When a $\mathrm{Be_{Si}}$ center in diamond cubic Si (charge -1, spin 1/2, about Cs symmetry, nucleus: Si with 4 Si at 2.36 to 2.38 Å, 5.78 Å from the atom with the most spin, mean of 2 alike) is calculated with DD-PBE0 on HSE06 geometries (remark: probably depends on the cell's size; the isotropic part lacks core polarization), the ²⁹Si isotropic hyperfine coupling constant is -9.12 MHz and the silicon-29 dipolar hyperfine coupling constant (A∥ − A$_{iso}$)/2 is -4.49 MHz.

When a complex of a vanadium substitutional on Si and an interstitial F atom in 4H-SiC (4H polytype, charge -1, spin 1/2, on the hexagonal site of Si, about Cs symmetry, nucleus: Si with 4 C at 1.84 to 1.89 Å, 3.11 Å from the atom with the most spin, mean of 2 alike) is calculated with PBEsol on HSE06 geometries (remark: a mean over unlike nuclei or directions; the isotropic part lacks core polarization), the ²⁹Si isotropic hyperfine coupling constant is -21.8 MHz and the silicon-29 dipolar hyperfine coupling constant (A∥ − A$_{iso}$)/2 is -0.85 MHz.